Crystal & Space group & System & Theory & Remark & Result \\
\hline
Sr2VSnS6 & P-3m1 & - & LAK & - & maximum site-projected spin moment 1.086 μ_B \\
Hf1 Nb1 O8 Ti2 & P-4m2 & - & LAK & - & maximum site-projected spin moment 0.424 μ_B \\
CrOCl & P2/c & - & HSE06 hybrid DFT & - & maximum site-projected spin moment 2.890 μ_B \\
Sr2ZrVO6 & P4/mmm & +4.5% biaxial strain in the (001) plane, other dimensions held & HSE06 hybrid DFT & doubtful: the run may have ended in a false, metastable or unconverged electronic or spin state & maximum site-projected spin moment 0.954 μ_B \\
C2 Fe1 Mn1 O6 & R-3 & -1.5% equibiaxial strain in (0001) & DFT (PBE) & - & maximum site-projected spin moment 4.168 μ_B; energy difference ΔE with respect to the unstrained lattice 3.369 meV/atom; avg. in-plane stress (+ = tension) -3.407 GPa \\
Co1 Cr1 F7 Li2 & C2/m & - & r2SCAN meta-GGA & - & maximum site-projected spin moment 2.900 μ_B \\
ZrVS4 & P-3m1 & - & r2SCAN meta-GGA & - & maximum site-projected spin moment 1.167 μ_B \\
F18 Li6 Mn2 V1 & P321 & - & PBE+U & - & maximum site-projected spin moment 2.970 μ_B \\